Calculated properties

When CuPdV2 in P4/mmm is calculated with DFT-PBEsol, the volume per atom is 12.9 Å³ per atom. We ran DFT-HSE06 on Cu3Mg2W in P4/mmm and found that its density of electronic states g(E) within roughly 0.2 eV on either side of the Fermi level is 0.360 states/eV per atom. When HfPt2S10Ta2 in C2/m is calculated with HSE06+D3(BJ), the theoretical electronic band gap is 0.00 eV. We ran DFT-r2SCAN on Hf2ZrTi3N6 in C2/m (-0.8% uniaxial strain along [100]) and found that its density of electronic states g(E) within roughly 0.4 eV on either side of the Fermi level is 0.384 states/eV per atom, its ΔE vs. the undeformed cell is 0.845 meV/atom and its uniaxial stress (tension positive) is -3.222 GPa. When CK4N4Si in C2/m is calculated with DFT-PBEsol, the ΔE_f is -0.30 eV atom⁻¹. When L12 Co3V is calculated with SevenNet-0 (machine-learned potential), the ΔE_f is -0.16 eV atom⁻¹. When BiCd2O6Sc in R3 is calculated with r²SCAN+D3(BJ)-ATM, the CBM effective mass is 0.29 mₑ. We ran DFT-r2SCAN on Ba2Sb in Fm-3m and found that its bulk modulus B_0 is 26 GPa.